bare (110) face of tungsten, reaction LaCp3 → C15H14La* + H* (by C-H scission; LaCp3 = tris(cyclopentadienyl)lanthanum), surface cell area 1.13 nm², p = 10 Pa | transition-state theory on rev-vdW-DF2//r2SCAN+rVV10 (remark: this method missed its lab check on sticking probabilities; crowded by its periodic images) | log10 of the reverse rate constant in s⁻¹ (250 °C) 2.2 | log10 of the reaction probability per collision (250 °C) 0.0
protolytic equilibrium [GaCl₃(H₂O)] ⇌ [GaCl₃(OH)]⁻ + H⁺ in aqueous medium | ωB97M-V/SMD//B3LYP-D4 with no outer waters and a literature proton hydration energy (remark: this method missed its lab check; the method's mean absolute error on like measurements is 4.1 log units) | pKa at 25 °C -3.9 | standard Gibbs energy of reaction at 25 °C -22.5 kJ/mol
methylated amorphous SiO2 (a model of SiOCH), with 2.8 Si-CH3 and 1.4 OH per nm², pinacolborane adsorbed, 1.45 nm² cell | HSE06-D3(BJ)//r2SCAN+rVV10 (remark: not checked against measurements; one patch of a glass that a learned potential made; the slab may have a lower form) | molecular adsorption energy (negative if bound) -0.82 eV
rutile SnO2 in P42/mnm, Ti on Sn's site, in its lowest form at each charge | HSE06 (remark: the supercell may bias an open shell's anisotropy; not checked against measurements) | transition level above the valence band top at a hydrostatic volume change of -1.5% (+1/0) 0.239 eV | transition level above the valence band top at a hydrostatic volume change of +1.5% (+1/0) 0.302 eV | transition level above the valence band top at -2% biaxial strain in the (001) plane (+1/0) 0.244 eV | transition level above the valence band top at +2% biaxial strain in the (001) plane (+1/0) 0.307 eV | transition level above the valence band top at -1% strain under uniaxial stress along [100] (+1/0) 0.270 eV | transition level above the valence band top at +1% strain under uniaxial stress along [100] (+1/0) 0.276 eV
clean Ge(001)-(2×1) surface, reaction Si3H8(g) → Si2H5* + SiH3* (dissociative adsorption; the two halves go to facing atoms of two dimer rows) at whichever two nearby dimer atoms give the lowest path (bare Ge and bare Ge), lateral cell area of 2.56 nm² | rev-vdW-DF2//r2SCAN+rVV10 (remark: r2SCAN+rVV10 missed its lab check on barriers) | activation barrier (from the adsorbed state) 0.63 eV | transition-state energy (relative to the separated reactants) 0.02 eV | reverse barrier 1.34 eV | overall barrier (largest rise from any state to a later one) 0.63 eV
adsorbate-free Cu (111) facet, Si atom (bonded to 3 H, and to 3 Cu of the surface) of intact adsorbed Si2H6, surface concentration Γ = 1.14 nm⁻² | RPBE ΔSCF on r2SCAN+rVV10 geometries (remark: not checked against measurements; partly dissociated, with a bond stretched by over 18%; at best metastable, as a reacted form is lower) | core-level Si 2p3/2 binding-energy shift (relative to Si bonded to 3 H and Si in gaseous Si2H6, after adding the adsorbate-free surface's work function) -1.92 eV
α-Al2O3 in R-3c, Fe on Al's site | r2SCAN with HSE06 band edges (remark: such peaks were too low in GaN; this method missed its lab check on levels) | emission peak if radiative (hole capture at charge -1) 3.50 eV
corundum-type Ga₂O₃, Feᵢ defect, using elemental reference phases for the atomic chemical potentials | rev-vdW-DF2 with HSE06 band edges (remark: a lower state may be missing; an unsure finite-size correction; not checked against measurements) | formation energy with Fermi level in mid gap 1.15 eV | most stable charge with Fermi level in mid gap 3 e
L12 LaSn₃, monocrystalline, zero surface specularity, mean over crystallographic orientations | r2SCAN + a Boltzmann size-effect model (remark: not checked against measurements; its bulk resistivity comes from a calculation that missed its lab check; the lattice has imaginary phonons at 295 K in one or more functionals) | square-wire resistivity at 295 K (5 nm wide) 45.5 μΩ cm | square-wire resistivity at 295 K (10 nm wide) 35.8 μΩ cm | square-wire resistivity at 295 K (20 nm wide) 31.1 μΩ cm | square-wire resistivity at 295 K (50 nm wide) 28.4 μΩ cm
amorphous InGaZnO4 (cooled at 3 K/ps), Ga atom (bonded to 4 O; 2.75 Å from the defect) at interstitial H (charge -1; as H on metal; nearest metals Zn at 1.8 Å, In at 2.0 Å, In at 2.4 Å, Ga at 2.7 Å and Ga at 2.7 Å) | HSE06 on r2SCAN geometries (remark: such values missed their lab check; a learned potential made the glass; usually not the lowest form at this charge) | quadrupole coupling C_Q of ⁷¹Ga 19.6 MHz
pair of neutral P and Br atoms in vacuum, lowest electronic state found, interaction energy divided by the bare nuclear Coulomb repulsion | scalar-relativistic r2SCAN (remark: not checked against measurements) | screening function (0.2 Å apart) 0.261 | screening function (0.25 Å apart) 0.202 | screening function (0.3 Å apart) 0.157 | screening function (0.35 Å apart) 0.125 | screening function (0.4 Å apart) 0.102 | screening function (0.45 Å apart) 0.0849
near-interface oxygen vacancy in a-SiO₂/a-InGaZnO₄, structural model 2, interface 2, depth 1.3 Å into a-InGaZnO₄, CN(In) = 2, CN(Zn) = 1, Fermi energy at the a-InGaZnO₄ VBM, molecular O₂ as reference | HISS (remark: one site in one model; not checked against measurements) | formation energy (charge 0) 3.63 eV
zinc-blende Ge₀.₅Si₀.₅ in F4̄3m, #216, Ta_Si defect, ordered structure, charge state +1, off-center Ta resembling an interstitial–vacancy pair, free-carrier scattering neglected | HSE06 (partly with r2SCAN force constants) + T-matrix and Boltzmann transport (remark: the same calculation in r2SCAN missed its lab check on dopants that give free carriers; rough, as it's largely extrapolated to long waves; from a small supercell, whose images affect the defect strongly; the real, disordered material conducts heat much less well) | lattice thermal conductivity at 300 K (1e21 defects/cm³) 10.3 W/(m K)
HfF₄ (100) surface, reaction Hf(PEt3)* + 4 F* → Hf vacancy + HfF4(PEt3)(g) at a top Hf atom (originally bonded to 6 F), A = 1.52 nm² per surface cell | ωB97M-V//r2SCAN+rVV10 (remark: not checked against measurements) | desorption energy of the etch product 4.68 eV
sinoite (Si₂N₂O), Hᵢ defect, charge -1, C1 symmetry, atom: the defect's H, with 1 Si as neighbours | r²SCAN | on-site force constant (stiffest axis, with all other atoms held) 14.3 eV/Å² | on-site force constant (middle axis, with all other atoms held) 5.57 eV/Å² | on-site force constant (softest axis, with all other atoms held) 3.62 eV/Å² | harmonic zero-point energy with H less that with D 74 meV
amorphous Ta₂O₅ film surface with an areal OH density of 4.7/nm², reaction O-H* + MoO2Br2 → O-MoOBr2(OH)*, slab cell with a surface area of 1.27 nm² | rev-vdW-DF2//r2SCAN+rVV10 (remark: not checked against measurements; one patch of a glass that a learned potential made; other bonds change too; the slab has a lower form) | reaction energy (from the separated reactants to the adsorbed products, with the surface annealed) -1.36 eV
α-AlF₃(011̄2) plus one AlF₃ unit, reaction AlCl* + F* + SiCl4(g) → AlCl2* + SiFCl3(g) at the added Al atom (originally bonded to 5 F), A = 1.92 nm² per surface cell | ωB97M-V//r2SCAN+rVV10 (remark: not checked against measurements; a state may be metastable) | reaction energy of the ligand's uptake -0.11 eV
NH₂/NH-terminated amorphous Si₃N₄ (4.3 NH₂/nm², 4.3 NH/nm²), reaction [C5H8O2]H* + RuO4 → [C5H8O2]ORuO2(OH)* at a full inhibitor layer of pivalic acid (bound by tBuCOOH + NH2* → C5H9O2* + NH3; 3.4 per nm²), surface cell area 1.16 nm², p = 10 Pa | transition-state theory on HSE06-D3(BJ)//r2SCAN+rVV10 (remark: not checked against measurements; an unconfirmed saddle; its edge-sharing tetrahedra may be unusually reactive; its electronic state is in doubt; one patch of a glass that a learned potential made; the slab has a lower form; with estimated vibrations) | log10 of the net rate per site in s⁻¹, ignoring competing reactions (150 °C) -8.7 | log10 of the net rate per site in s⁻¹, ignoring competing reactions (250 °C) -6.9 | log10 of the net rate per site in s⁻¹, ignoring competing reactions (350 °C) -5.7
amorphous In-Ga-Zn oxide (In:Ga:Zn = 4:2:3), In atom (bonded to 4 O; to 5 O without the defect; 2.73 Å from the defect) at an O vacancy holding one H (charge +1; as H on metal; the missing O was bonded to 3 In and 1 Zn; nearest metals In at 2.1 Å, In at 2.3 Å, Zn at 2.4 Å, In at 2.7 Å and Zn at 3.1 Å) | LAK on r2SCAN geometries (remark: such values missed their lab check, which had only other elements; a learned potential made the glass; the sign means little, as η is near 1) | quadrupole coupling C_Q of ¹¹⁵In -89 MHz
CH₃C(O)OOH + Ge(OH)(GeH₃)₂(SiH₃) reaction yielding CH₃COOH + Ge(OH)(GeH₃)(SiH₃)(OGeH₃) in water, 1 M undissociated species in pure water, implicit solvent only | r2SCAN-D4/SMD//B3LYP-D4 (remark: checked against only a few measurements) | Gibbs energy of reaction at 25 °C -349.2 kJ/mol
antipolar o-HfO₂ (100) film (Pbca, freestanding, 6 cation layers thick), reference cell for hkl: 10.0 × 5.2 × 5.0 Å, O → NH substitutions per face: 1 per 26 Å² | PBEsol on r2SCAN+rVV10 geometries (remark: not checked against measurements) | surface energy (mean of both faces, relative to the crystal and free NH3 and H2O at 0 K) 2.66 J/m² | energy relative to the bulk monoclinic (P21/c) phase and free NH3 and H2O at 0 K 770.3 meV per cation | energy of the crystal that it was cut from relative to the bulk monoclinic (P21/c) phase 42.3 meV per cation | energy change from the bare film (per O replaced by NH, taking up NH3 and giving off H2O, negative if favorable) 1.170 eV
wurtzite AlN with Li on 16.7% of the cation sites and Ta on 16.7% of the cation sites, stress-free, one quasi-random Al32Li8Ta8N48 cell, single domain | r²SCAN (remark: not checked against measurements) | elastic constant C11 283 GPa | elastic constant C12 133 GPa | elastic constant C13 106 GPa | elastic constant C33 173 GPa | elastic constant C44 102 GPa
gaseous SnOI⁺, rearranged, cation of: iodooxotin | ωB97M-V//ωB97X-D3(BJ) | ground-state spin multiplicity 1
O interstitial in an amorphous In-Ga mixed oxide (In:Ga = 3:1 by moles of metal), site-averaged, EF at the CBM, relative to ½O₂ | DD-PBE0 (remark: a learned potential made the glass; not checked against measurements, and a related check on crystals missed) | formation energy (charge 0) 0.94 eV | formation energy (charge -2) -0.93 eV
homogeneous gas reaction HfF₄ + SiH₃ → HfF₃ + SiH₃F (abstraction route) | CCSD(T)//ωB97X-D3(BJ) (remark: the same calculation in ωB97M-V missed its lab check on activation energies; strong spin-orbit coupling is left out; its basis overbinds saddles with such heavy atoms, so the barrier is probably too low) | activation enthalpy at 298 K (from separated reactants, doublet path) 46.1 kJ/mol
Fe in Im3̄m, #229, (110) cleavage through a layer of substitutional Ge on Fe sites, Ge areal density 4.55 nm⁻², i.e. 1 per 4 in-plane primitive cells, uncharged cell, interlayer spacing 1.97 Å at the cut | RPBE on rescaled PBEsol geometries (remark: not checked against measurements) | relaxed work of separation (both faces together) 3.65 J/m²
polar orthorhombic (Pca21) ZrO₂ with Al on 12.5% of the cation sites and compensating vacancies on 3.12% of the O sites, σ = 0, single SQS configuration, Zr₂₈Al₄O₆₂ | r2SCAN+rVV10 (remark: the polar phase is strongly distorted) | effective coordination number of Al 5.1 | mean bond length of Al 1.892 Å | effective coordination number of Zr 6.3 | mean bond length of Zr 2.128 Å | effective coordination number of O 3.1 | mean bond length of O 2.089 Å
freestanding 1T-PtSe₂ monolayer with one Au adatom | r2SCAN+rVV10 (remark: not checked against measurements) | binding energy of the free neutral atom to the sheet (positive if bound) 1.57 eV
Al(111) surface, no adsorbates or surface termination groups, reaction RuO4 → RuO3* + O* (dissociative adsorption), lateral cell area of 1.10 nm² | r2SCAN+rVV10 (remark: other bonds change too; the saddle covers only a later part of the step) | Ru-O distance at the transition state (a bond that the reaction breaks) 2.42 Å | lower bound on the transition state's imaginary frequency 111 cm-1
Σ19 (116)[1-10] symmetric tilt grain boundary in bcc Nb | PBEsol + Landauer transport (remark: the same calculation in r2SCAN missed its lab check) | specific resistance 0.627 fΩ m² | mean electron reflection probability 55.0 % | Landauer conductance per area 0.8774 ×10¹⁵ S/m²
amorphous In2O3, O atom (bonded to 3 In at 2.00 to 2.14 Å), defect-free, quenched sample 1 | r2SCAN with semicore states (remark: such values missed their lab check; a learned potential made the glass) | quadrupole coupling C_Q of ¹⁷O 5.28 MHz
reaction MnOF(g) + e⁻ → MnO⁺(g) + F⁻(g) + e⁻ | CCSD(T)//ωB97X-D3(BJ) (remark: not checked against measurements) | thermochemical threshold energy at 0 K 10.19 eV